Computed values

Crystal  Symmetry  Functional  Remark  Formation energy per atom [eV per atom]
Cs₂Ga₂SO₃  R-3m, no. 166  SevenNet-0 (machine-learned potential)  -  -1.56
InSbSe₄  Cmmm, no. 65  PBE  -  -0.08
Sn₃GePb₃  Cm, no. 8  PBEsol  -  0.17
In3B3N5As  Cm  PBE  doubtful: it includes the strain energy of another functional's geometry  0.18
RbNaSe  F-43m, no. 216  PBE+D3(BJ)  doubtful: it includes the strain energy of another functional's geometry  -0.97
Ba₂ZrHfO₆  Fm-3m, no. 225  MACE-MPA-0+D3(BJ) (machine-learned potential)  -  -3.54
Tl₃I₂Br  P-6m2, no. 187  MS2  -  -0.71
TiSi₂O₆  C222, no. 21  WC  doubtful: it includes the strain energy of another functional's geometry  -2.83
YScAl₂N₄  C2, no. 5  PBEsol  -  -1.48
YLuAl2O6  P-3m1  r²SCAN  doubtful: it includes the strain energy of another functional's geometry  -3.63
Cu2CdHfO4  P-3m1  r²SCAN  -  -1.52
HfFeGe  P-62m, no. 189  SevenNet-0 (machine-learned potential)  -  -0.60
Ru4GeSn3  R3  r²SCAN  doubtful: it includes the strain energy of another functional's geometry  -0.08
PbTi₂SnO₆  P4/mmm, no. 123  PBEsol  doubtful: it includes the strain energy of another functional's geometry  -2.52
K₂Ge₂Si₂O₇  P-3m1, no. 164  SevenNet-0 (machine-learned potential)  -  -2.24
Cd₃Sn₅O₈  Fmm2, no. 42  MACE-MPA-0 (machine-learned potential)  doubtful: it includes the strain energy of another functional's geometry  -1.21